Simulation summary

Q: What does B2GP-PLYP-D3(BJ)//ωB97X-D3(BJ) give for the gas-phase dissociative ionization e⁻ + InCl(NMe2) → In(NMe2)⁺ + Cl + 2 e⁻ (remark: not checked against measurements)?
A: The thermochemical threshold energy at 0 K is 9.23 eV.

Task: estimate the ωB97M-V//ωB97X-D3(BJ) result for gaseous SiMeI2⁺ (cation of: diiodo(methyl)silicon).
Answer: ground-state spin multiplicity 1

Task: estimate the optB88-vdW//rev-vdW-DF2 result for dissociation of adsorbed O2 into 2 adsorbed O atoms on Rh(111) at a Cl precoverage of 4.0 nm⁻² (surface cell area 1.01 nm²) (remark: the same calculation in rev-vdW-DF2 missed its lab check on clean surfaces' barriers; any barrier to entering the layer is left out).
Answer: energy of the transition state relative to the gas-phase reactant -1.42 eV

Q: What does r2SCAN+rVV10 give for polar orthorhombic (Pca21) Hf0.5Zr0.5O2 with Sc on 6.25% of the cation sites and compensating vacancies on 1.56% of the O sites (clamped to the polar phase's (001) plane at -2% biaxial strain, in its own lowest orientation, one quasi-random Hf15Zr15Sc2O63 cell) (remark: not checked against measurements)?
A: The energy relative to the polar Pca21 film is -25.6 meV per formula unit.

Task: estimate the r2SCAN+rVV10 result for the ligand transfer F* + GaCl3 → Cl* + GaFCl2, which hands Cl to a top Zr atom (originally bonded to 5 F and 3 O) on fluorinated m-ZrO2(-111), F areal density 18.0 × 10¹⁴ cm⁻² (1.33 nm² surface cell) (remark: not checked against measurements; other bonds change too; the starting site has a lower form; the surface is metastable, as it has a lower form).
Answer: reaction energy (from the separated reactants to the separated products) 0.75 eV, reaction energy (from the separated reactants to the adsorbed products, before desorption) -0.61 eV and desorption energy of the gaseous product 1.36 eV

Task: estimate the scalar-relativistic MP2 result for an isolated pair of neutral Ti and Ru atoms (lowest electronic state found, spin-unrestricted) (remark: unlike r2SCAN's).
Answer: net number of unpaired spins (0.3 Å apart) 0.00, net number of unpaired spins (0.35 Å apart) 0.00, net number of unpaired spins (0.45 Å apart) 2 and net number of unpaired spins (0.5 Å apart) 2

Q: What does r2SCAN ΔSCF on r2SCAN+rVV10 geometries give for a C atom (in C6H15O3Si; bonded to 2 H, O and C; one of 3 alike) of the adsorbed product of the step O-H* + Si(OEt)4 → O-Si(OEt)3* + EtOH on (0001)-oriented α-Al2O3 with its surface hydroxylated to 15.3 bridging OH per nm² (at a coverage of 0.73/nm²) (remark: not checked against measurements; the product may have lower forms)?
A: The core-level C 1s binding-energy shift (relative to C bonded to 2 H, O and C in gaseous Si(OEt)4) is -0.67 eV, the initial-state part of the C 1s shift (relative to C bonded to 2 H, O and C in gaseous Si(OEt)4) is 0.15 eV and the final-state (screening) part of the C 1s shift (relative to C bonded to 2 H, O and C in gaseous Si(OEt)4) is -0.82 eV.

Task: estimate the r2SCAN+rVV10 result for adsorbed SiI4 on bare Ru(0001) (coverage 0.99 per nm², reacted: split into Si (on Ru) and 4 × I (on Ru), 4 I-Si bonds opened).
Answer: net Bader charge on the adsorbate's original atoms -0.28 e and work function change on adsorption -0.85 eV

Q: What does DFT (r2SCAN) give for an In atom (bonded to 5 O; to 6 O without the defect; 2.99 Å from the defect) at interstitial H (charge -1; as H on metal; nearest metals Zn at 1.6 Å, Zn at 1.7 Å, Zn at 2.9 Å, In at 2.9 Å and Ga at 3.0 Å) in amorphous indium gallium zinc oxide with an atomic ratio of In:Ga:Zn = 5:1:3 (remark: not checked against measurements; a learned potential made the glass; usually not the lowest form at this charge; without the cell's charged background, about 0.2 eV higher per unit of positive charge; with the core hole its sign may differ)?
A: The initial-state In 1s binding-energy shift (relative to its element's mean in the defect-free film) is -0.04 eV and the initial-state In 1s binding-energy shift (relative to the same atom without the defect) is 0.22 eV.

Task: estimate the PBEsol on rescaled r2SCAN geometries result for a suspended 0.55 nm diameter [001]-oriented nanowire of orthorhombic titanium disilicide (No. 63) (wire stoichiometry Ti2Si4, 6 atoms in the 1D unit cell).
Answer: largest atomic magnetic moment 0.60 μB, lowest atomic magnetic moment (negative if opposed to the largest) -0.01 μB and net sum of the atomic magnetic moments (per 6-atom cell) 1.16 μB

Task: estimate the HSE06 on r2SCAN geometries result for an In atom (bonded to 5 O; 2.85 Å from the defect) at an O vacancy holding one H (charge +1; as H on metal; the missing O was bonded to 2 Ga and 1 Zn; nearest metals Ga at 1.8 Å, Zn at 2.0 Å, Ga at 2.8 Å, In at 2.9 Å and In at 3.4 Å) in amorphous InGaZnO4 (remark: such values missed their lab check, which had only other elements; a learned potential made the glass; includes a lasting rearrangement of the glass).
Answer: quadrupole coupling C_Q of ¹¹⁵In -245 MHz

Task: estimate the rev-vdW-DF2 result for the elementary step Si2H6* + * → SiH3SiH2* + H* on NbSi2(10-12) with Si termination (remark: not checked against measurements).
Answer: reaction energy (each species adsorbed separately) -1.02 eV